Simulation summary

GGA-PBE gives Ge substituting for Si (next to 2 Hf, 3 Mo, 6 Si and 1 Ti) in HfTiMo2Si4 [Pmm2] (6.25% Ge) a density of states within about 0.4 eV of the Fermi energy of 0.613 states/eV per atom.